Compound & Symmetry & Case & Method & Calculated band gap [eV] \\
\hline
(11$\bar{2}$0)-oriented rhombohedral YAlO$_{3}$ surface & R$\bar{3}$c & slab thickness = 8.0 Å & HSE06@PBE & 5.49 \\
Au & - & (111)-cut slab, around 12 angstroms thick, outermost gold swapped out for aluminum & DFT-PBEsol & 0.00 \\